Calculated properties

compound; symmetry; system; functional; remark; result
4H-SiC; -; defect pair of an O substitutional on C and a Mg substitutional on Si, 4H polytype, charge 0, on the Si site with 4 C at 1.88 to 1.89 Å and the C site with 4 Si at 1.88 to 1.90 Å, atom: O with 3 Si at 1.91 to 1.92 Å and 1 Mg at 2.12 Å, part of the defect; PBEsol ΔSCF on r²SCAN geometries; such values missed their lab check; O 1s BE shift referenced to the oxygen-on-carbon defect with charge +2 -0.79 eV
amorphous InGaZnO₄ capped with amorphous SiO₂; -; "O atom (bonded to 1 N at 1.37 Å and 2 Ga at 2.00 to 2.03 Å; bonded to the added N; 2.6 Å into the amorphous InGaZnO4 from the interface) at an O vacancy with 2 N in place of 2 O beside it (charge +5; spin moment 1 μB; 1.4 Å into the amorphous InGaZnO4 from the interface) in a stack"; HSE06 ΔSCF; "atoms' shifts narrowly missed their lab check; one small model of the interface; the mean of any spin-split line; includes a wider rearrangement of the stack; an unsure alignment; atoms move off their sites; the defect has rebonded away from its first site"; ΔBE(O 1s) vs. the interior mean of defect-free amorphous InGaZnO₄ 3.50 eV
monoclinic HfO₂(001) film on an amorphous SiO₂ substrate; -; "O atom (bonded to 4 Hf at 2.17 to 2.24 Å; 3.1 Å from the defect's centre; 2.6 Å into the monoclinic HfO2 from the interface) at an O vacancy (charge -1; spin moment 1 μB; 0.8 Å into the monoclinic HfO2 from the interface) in a stack"; PBEsol ΔSCF on HSE06 geometries; "atoms' shifts narrowly missed their lab check; one small model of the interface; the mean of any spin-split line"; O 1s core-level shift (CLS) referenced to the same atom in the defect-free cell -0.24 eV
a-HfO₂ on monolayer MoS₂; -; "O atom (bonded to 1 H at 0.96 Å and 2 Hf at 2.10 to 2.16 Å; bonded to the added H; 1.1 Å into the amorphous HfO2 from the interface) at Cl on S's site with added H (charge 0; spin moment 2 μB; 0.5 Å into the monolayer MoS2 from the interface) in a stack"; PBEsol ΔSCF on HSE06+D3(BJ) geometries; "atoms' shifts narrowly missed their lab check; one small model of the interface; the mean of any spin-split line"; O 1s core-level shift (CLS) referenced to the same atom in the defect-free cell 2.43 eV
amorphous Al2O3 on amorphous InGaZnO4; -; "O atom (bonded to 1 Ga at 1.90 Å, 1 Zn at 1.97 Å and 2 In at 2.15 to 2.25 Å; 3.2 Å from the defect's centre; 7.0 Å into the amorphous InGaZnO4 from the other interface) at an O vacancy with added 2 H (charge +2; 6.8 Å into the amorphous InGaZnO4 from the interface) in a stack"; HSE06 ΔSCF; "atoms' shifts narrowly missed their lab check; one small model of the interface; includes a wider rearrangement of the stack; atoms move off their sites"; O 1s core-level shift (CLS) referenced to the same atom in the defect-free cell 0.63 eV
non-crystalline Ga-Zn oxide of metal composition Ga:Zn = 1:1; -; O atom (neighbours Ga at 1.84 Å (which has 4 O), Ga at 1.89 Å (4 O), Zn at 2.03 Å (4 O)), sample 8, generated by quenching, no defect introduced; r²SCAN ΔSCF; "not checked against measurements; a learned potential made the glass"; O 1s core-level shift (CLS) from the mean O binding energy in the pristine film 0.29 eV
amorphous In-Ga oxide (In:Ga = 1:2); -; O atom (neighbours Ga at 1.89 Å (which has 6 O), In at 2.06 Å (5 O), In at 2.11 Å (5 O)), defect-free, quenched sample 3; r²SCAN ΔSCF; "not checked against measurements; a learned potential made the glass"; O 1s core-level shift (CLS) from the mean O binding energy in the pristine film -0.45 eV
amorphous oxide with a metal composition of In:Ga:Zn = 2:1:2; -; O atom (neighbours Ga at 1.82 Å (which has 4 O), Zn at 2.00 Å (4 O), In at 2.16 Å (5 O), In at 2.40 Å (6 O)), sample 7, generated by quenching, no defect introduced; HSE06 ΔSCF on r²SCAN geometries; "not checked against measurements; a learned potential made the glass"; O 1s core-level shift (CLS) from the mean O binding energy in the pristine film 0.40 eV
rutile TiO₂; P4₂/mnm; defect pair of an O vacancy defect and a F substitutional on O, charge +3, atom: O with 3 Ti at 1.76 to 2.03 Å, 2.8 Å from the defect; HSE06 ΔSCF on r²SCAN geometries; such values missed their lab check; O 1s core-level shift relative to the perfect crystal 0.69 eV
a-Al₂O₃/bixbyite In₂O₃(001); -; "O atom (bonded to 1 Al at 1.80 Å and 2 In at 2.08 to 2.14 Å; 2.9 Å from the defect's centre; 0.1 Å into the amorphous Al2O3 from the interface) at an O vacancy with added Cl (charge +1; 2.5 Å into the bixbyite In2O3 from the interface) in a stack"; PBEsol ΔSCF on HSE06 geometries; "atoms' shifts narrowly missed their lab check; one small model of the interface; includes a wider rearrangement of the stack"; "O 1s core-level shift (CLS) referenced to the same atom in the defect-free cell -0.33 eV; initial-state contribution to the O 1s core-level shift relative to the same atom without the defect -0.39 eV; final-state (screening) contribution to the O 1s binding energy shift relative to the same atom in the defect-free structure 0.06 eV"
pristine Ru(0001); -; "O atom (bonded to C, and to Ru of the surface; one of 4 alike) of intact adsorbed dicobalt hexacarbonyl tert-butylacetylene, coverage = 0.63/nm2"; RPBE ΔSCF on r²SCAN+rVV10 geometries; "not checked against measurements; partly dissociated, with a bond stretched by over 18%"; ΔE_B(O 1s) + Φ(adsorbate-free surface), relative to gaseous Co2(CO)6(HC≡CtBu), O bonded to C -3.69 eV
amorphous In-Zn oxide (In:Zn = 1:2); -; "O atom (neighbours In at 2.19 Å (which has 6 O), In at 2.19 Å (6 O), In at 2.26 Å (6 O), In at 2.39 Å (6 O); 2.49 Å from the defect) at interstitial H (charge -1; as H on metal; nearest metals Zn at 1.6 Å, In at 1.9 Å, Zn at 2.1 Å, Zn at 2.6 Å and Zn at 3.2 Å)"; LAK ΔSCF on r²SCAN geometries; "not checked against measurements; a learned potential made the glass; usually not the lowest form at this charge; without the cell's charged background, about 0.2 eV higher per unit of positive charge"; O 1s core-level shift (CLS) from the mean O binding energy in the pristine film -0.85 eV
amorphous In-Ga oxide (In:Ga = 1:5); -; "O atom (of a hydroxyl; neighbours Ga at 2.03 Å (which has 3 O), Ga at 2.05 Å (5 O), Ga at 2.18 Å (5 O); H at 0.987 Å; 0.99 Å from the defect) at interstitial H (charge -1; as a hydroxyl; nearest metals Ga at 2.5 Å, Ga at 2.5 Å, Ga at 2.6 Å, Ga at 2.6 Å and Ga at 3.0 Å)"; HSE06 ΔSCF on r²SCAN geometries; "a learned potential made the glass; metals trap two of the electrons, and in HSE06 such forms are almost never as stable as charge +1; without the cell's charged background, about 0.2 eV higher per unit of positive charge"; O 1s core-level shift (CLS) from the mean O binding energy in the pristine film 1.33 eV
amorphous InGa₃Zn₂O₈ capped with amorphous Al₂O₃; -; "O atom (bonded to 1 H at 0.97 Å, 1 Al at 1.81 Å, 1 Ga at 2.13 Å and 1 Zn at 2.22 Å; bonded to the added H; 0.3 Å into the amorphous InGa3Zn2O8 from the interface) at interstitial H (charge +1; 0.9 Å into the amorphous InGa3Zn2O8 from the interface) in a stack"; r²SCAN ΔSCF on HSE06 geometries; "atoms' shifts narrowly missed their lab check; one small model of the interface"; O 1s core-level shift (CLS) referenced to the same atom in the defect-free cell 2.16 eV
cation-terminated In₀.₅Ga₀.₅As(001) capped with Al₂O₃; -; "O atom (bonded to 1 Si at 1.70 Å, 1 Al at 1.88 Å and 1 In at 2.36 Å; bonded to the added Si; 0.4 Å into the amorphous Al2O3 from the interface) at a Ga dangling bond (backed by two As and one O) with Si in place of the Ga (charge 0; 0.2 Å into the In0.5Ga0.5As from the interface) in a stack"; PBEsol ΔSCF on HSE06 geometries; "atoms' shifts narrowly missed their lab check; one small model of the interface; the alloy is an ordered stand-in"; "ΔBE(O 1s) vs. the interior mean of defect-free amorphous Al₂O₃ -0.21 eV; ΔE_init(O 1s) relative to the mean binding energy inside defect-free a-Al₂O₃ 1.22 eV; final-state term in ΔE_B(O 1s), taking the interior mean of the defect-free amorphous Al₂O₃ as zero -1.43 eV"
amorphous HfO2 on amorphous InGaZnO4; -; "O atom (bonded to 1 H at 0.96 Å, 1 In at 2.23 Å and 2 Hf at 2.42 to 2.43 Å; bonded to the added H; 0.6 Å into the amorphous InGaZnO4 from the interface) at interstitial H (charge +1; 1.0 Å into the amorphous InGaZnO4 from the interface) in a stack"; r²SCAN ΔSCF on HSE06 geometries; "atoms' shifts narrowly missed their lab check; one small model of the interface"; ΔBE(O 1s) vs. the interior mean of defect-free amorphous InGaZnO₄ 0.97 eV
amorphous Al₂O₃ capped with amorphous ZrO₂; -; "O atom (bonded to 2 Zr at 1.94 to 1.96 Å with an angle of 164°; 2.5 Å from the defect's centre; 3.3 Å into the amorphous ZrO2 from the interface) at an O vacancy (charge +1; spin moment 1 μB; 5.7 Å into the amorphous ZrO2 from the interface) in a stack"; HSE06 ΔSCF; "atoms' shifts narrowly missed their lab check; one small model of the interface; the mean of any spin-split line"; O 1s core-level shift (CLS) referenced to the same atom in the defect-free cell 0.31 eV
non-crystalline In-Zn oxide of metal composition In:Zn = 1:1; -; "O atom (neighbours Zn at 1.92 Å (which has 4 O), Zn at 2.07 Å (4 O), In at 2.11 Å (5 O), In at 2.43 Å (5 O); 2.37 Å from the defect) at interstitial H (charge -1; as H on metal; nearest metals In at 1.8 Å, In at 1.9 Å, Zn at 2.9 Å, Zn at 3.0 Å and Zn at 3.2 Å)"; HSE06 ΔSCF on r²SCAN geometries; "not checked against measurements; a learned potential made the glass; usually not the lowest form at this charge; without the cell's charged background, about 0.2 eV higher per unit of positive charge"; O 1s core-level shift (CLS) from the mean O binding energy in the pristine film -0.07 eV
amorphous In-Zn oxide (In:Zn = 1:3); -; "O atom (of a hydroxyl; neighbours Zn at 1.97 Å (which has 4 O), Zn at 2.00 Å (4 O), Zn at 2.05 Å (4 O); H at 1.017 Å; 1.02 Å from the defect) at two interstitial H from a split H2 (charge 0; as one H on metal and a hydroxyl; the metals nearest to either H are Zn at 1.6 Å, Zn at 2.3 Å, Zn at 2.4 Å, Zn at 2.4 Å and Zn at 2.6 Å)"; LAK ΔSCF on r²SCAN geometries; a learned potential made the glass; O 1s core-level shift (CLS) from the mean O binding energy in the pristine film 2.14 eV
amorphous In₃GaZn₂O₈ capped with amorphous Al₂O₃; -; "O atom (bonded to 1 Zn at 1.98 Å and 3 In at 2.11 to 2.34 Å; 4.7 Å from the defect's centre; 2.4 Å into the amorphous In3GaZn2O8 from the interface) at an O vacancy (charge 0; 5.2 Å into the amorphous In3GaZn2O8 from the interface) in a stack"; r²SCAN ΔSCF on HSE06 geometries; "atoms' shifts narrowly missed their lab check; one small model of the interface"; O 1s core-level shift (CLS) referenced to the same atom in the defect-free cell 0.37 eV
alpha-SnO; P4/nmm; Y substitutional on Sn, charge +1, atom: O with 1 Y at 2.21 Å and 3 Sn at 2.21 to 2.26 Å, 2.2 Å from the defect; r²SCAN ΔSCF; such values missed their lab check; "O 1s core-level shift relative to the perfect crystal 0.21 eV; O 1s initial-state CLS vs. defect-free bulk 0.06 eV; final-state term of the O 1s CLS (referenced to the defect-free bulk) 0.15 eV"
hydroxyl-covered hexagonal La₂O₃(0001) bearing 10.0 OH groups per square nanometer; -; "surface O atom (bonded to 5 La; 3.3 Å below the adsorbate-free surface's top heavy atom) beside reacted HCOOH (split into CHO2 (on La) and H (on O)), coverage = 0.83/nm2"; r²SCAN ΔSCF on r²SCAN+rVV10 geometries; "its lab check passed, but had no case like this; one of several forms of this termination; the surface is metastable, as it has a lower form; the substrate's O line converged slowly; other products may be lower; a little less sure, as it converged slowly"; "oxygen 1s core-electron binding energy shift (ΔCEBE) from the same level in the substrate -0.27 eV; screening component of the substrate-referenced oxygen 1s binding-energy shift -0.16 eV"
amorphous In-Ga-Zn oxide (In:Ga:Zn = 2:3:1); -; O atom (neighbours Ga at 1.88 Å (which has 5 O), Ga at 1.88 Å (4 O), In at 2.15 Å (6 O), Zn at 2.33 Å (5 O)), defect-free, quenched sample 6; LAK ΔSCF on r²SCAN geometries; "not checked against measurements; a learned potential made the glass"; O 1s core-level shift (CLS) from the mean O binding energy in the pristine film 0.68 eV
Al1 As1; -; defect pair of an Al vacancy defect and an O substitutional on As, charge -2, atom: O with 3 Al at 1.91 Å, part of the defect; r²SCAN ΔSCF; "such values missed their lab check; one k-point can split like atoms by about 0.3 eV"; "O 1s BE shift referenced to the oxygen-on-arsenic defect with charge +1 -0.82 eV; initial-state O 1s binding-energy shift with respect to the O_As defect with charge +1 -0.92 eV; final-state relaxation contribution to the O 1s BE shift (reference: O on the As sublattice at charge +1) 0.10 eV"
amorphous SiO₂ capped with amorphous Al₂O₃; -; "O atom (bonded to 1 Si at 1.70 Å and 2 Al at 1.85 to 1.94 Å; 4.7 Å from the defect's centre; 0.8 Å into the amorphous Al2O3 from the interface) at an O vacancy (charge +2; 2.6 Å into the amorphous Al2O3 from the interface) in a stack"; HSE06 ΔSCF; "atoms' shifts narrowly missed their lab check; one small model of the interface"; ΔBE(O 1s) vs. the interior mean of defect-free amorphous Al₂O₃ 2.39 eV
a-HfO₂ between two Ti₃AlC(001) contacts; -; "O atom (bonded to 4 Hf at 2.03 to 2.81 Å; 3.4 Å from the defect's centre; 4.5 Å into the amorphous HfO2 from the electrode's outer plane) at N on O's site (1.6 Å into the amorphous HfO2 from the electrode's outer plane) in a stack"; PBEsol ΔSCF on r²SCAN geometries; "atoms' shifts narrowly missed their lab check; one small model of the interface; the stack's own moments are left out"; "O 1s core-level shift (CLS) referenced to the same atom in the defect-free cell -0.10 eV; initial-state contribution to the O 1s core-level shift relative to the same atom without the defect -0.11 eV; final-state (screening) contribution to the O 1s binding energy shift relative to the same atom in the defect-free structure 0.01 eV"
amorphous HfO2 on amorphous In3GaZn2O8; -; "O atom (bonded to 1 H at 1.05 Å, 1 Ga at 1.87 Å and 1 In at 2.14 Å; bonded to the added H; 5.9 Å into the amorphous In3GaZn2O8 from the interface) at interstitial H (charge +1; 6.2 Å into the amorphous In3GaZn2O8 from the interface) in a stack"; r²SCAN ΔSCF on HSE06 geometries; "atoms' shifts narrowly missed their lab check; one small model of the interface"; ΔBE(O 1s) vs. the interior mean of defect-free amorphous In₃GaZn₂O₈ 1.35 eV
baddeleyite-type HfO₂; -; defect pair of interstitial F and a Zr substitutional on Hf, charge -1, atom: O with 2 Hf at 2.06 to 2.12 Å, 1 Zr at 2.10 Å, 1 F at 2.26 Å and 2 O at 2.46 to 2.65 Å, 2.1 Å from the defect; r²SCAN ΔSCF; such values missed their lab check; "O 1s XPS chemical shift vs. the equivalent site in the defect-free crystal -0.62 eV; O 1s BE shift referenced to the mean over O sites in the pristine host -0.86 eV; initial-state O 1s binding-energy shift with respect to the corresponding site in the pristine crystal -0.53 eV; ΔE_B(O 1s) due to final-state effects (vs. the same site in the pristine host) -0.09 eV"
a-HfO₂ on monolayer WS₂; -; "O atom (bonded to 3 Hf at 2.01 to 2.17 Å; 2.5 Å from the defect's centre; 4.1 Å into the amorphous HfO2 from the interface) at an O vacancy (charge 0; 3.2 Å into the amorphous HfO2 from the interface) in a stack"; PBEsol ΔSCF on HSE06+D3(BJ) geometries; "atoms' shifts narrowly missed their lab check; one small model of the interface"; "ΔBE(O 1s) vs. the interior mean of defect-free amorphous HfO₂ 0.00 eV; ΔE_init(O 1s) relative to the mean binding energy inside defect-free a-HfO₂ 0.19 eV; final-state term in ΔE_B(O 1s), taking the interior mean of the defect-free amorphous HfO₂ as zero -0.19 eV"
amorphous In-Ga-Zn oxide (In:Ga:Zn = 5:1:6); -; "O atom (neighbours Zn at 1.93 Å (which has 4 O), Zn at 2.10 Å (4 O), In at 2.13 Å (5 O), In at 2.42 Å (4 O); 3.05 Å from the defect) at an O vacancy with one H 2.5 Å away (charge -1; as H on metal; the missing O was bonded to 2 In and 2 Zn; the metals nearest to the vacant site are In at 1.6 Å, In at 1.9 Å, In at 2.5 Å, Zn at 2.5 Å and Zn at 2.8 Å)"; HSE06 ΔSCF on r²SCAN geometries; "not checked against measurements; a learned potential made the glass; it may ionize in a larger cell; metals trap two of the electrons, and in HSE06 such forms are almost never as stable as charge +1; includes a lasting rearrangement of the glass; without the cell's charged background, about 0.2 eV higher per unit of positive charge"; O 1s core-level shift (CLS) from the mean O binding energy in the pristine film -0.53 eV
(110) surface of molybdenum with a 2×1 superstructure of oxygen in threefold hollows at half-monolayer coverage; -; "O atom (in C9H21O3Ti; bonded to C and Ti; one of 2 alike) of reacted Ti(OiPr)4 (split into C9H21O3Ti (on Mo and O) and C3H7O (on Mo)), coverage = 0.55/nm2"; RPBE ΔSCF on r²SCAN+rVV10 geometries; "not checked against measurements; other products may be lower"; core-level O 1s binding-energy shift (relative to O bonded to C and Ti in gaseous Ti(OiPr)4, after adding the adsorbate-free surface's work function) -0.36 eV
clean GaAs(110); -; O atom (bonded to O, and to As of the surface) of intact adsorbed O3, coverage = 0.74/nm2; HSE06 ΔSCF on r²SCAN+rVV10 geometries; "not checked against measurements; at best metastable, as a reacted form is lower; a bond of the surface opens; less sure, as electrons probably drifted into a level that the hole pulls down"; O 1s binding energy shift relative to O bonded to O in gas-phase O₃ -4.62 eV